Simulation summary

InGaZnO4 in the amorphous phase, Zn atom (neighbours O at 1.87, 1.89 and 1.91 Å; nearest metal Ga at 2.98 Å; 2.7 Å from the defect) at an O vacancy (charge +2; the missing O was bonded to 1 In, 2 Ga and 1 Zn; nearest metals Ga at 2.2 Å, Ga at 2.2 Å, In at 2.3 Å, Zn at 2.7 Å and In at 3.3 Å) by r2SCAN ΔSCF (remark: not checked against measurements; a learned potential made the glass; without the cell's charged background, about 0.2 eV higher per unit of positive charge) → ΔEB(Zn 2p) with respect to the pristine-film Zn average 0.69 eV
amorphous SiO2 surface model (OH coverage = 4.1 nm⁻²), band of the umbrella of CH3 bonded to N (2 modes per cell) at the reacting site after the step O-H* + O-Hf(C5H5)(NMe2)2* → (O)2Hf(C5H5)(NMe2)* + HNMe2 (earlier: HfCp(NMe2)3 binds at O-H and loses NMe2 as HNMe2), 1.5 nm² per periodic cell by rev-vdW-DF2 (remark: such values missed their lab check in r2SCAN+rVV10; one small patch, and a learned potential made the glass; the product may have lower forms) → harmonic band position averaged over modes with intensities as weights 1411 1/cm
gas-phase dissociative ionization e⁻ + InMe2(StBu) → InMe2 + StBu⁺ (rearranged) + 2 e⁻ by PBE0-D3(BJ)//ωB97X-D3(BJ) (remark: not checked against measurements) → 0 K thermochemical threshold energy 9.43 eV
Br-atom loss on electron ionization of gaseous AsO2Br (products: AsO2⁺ + Br + 2 e⁻) by PBE0-D3(BJ)//ωB97X-D3(BJ) (remark: not checked against measurements) → 0 K thermochemical threshold energy 12.83 eV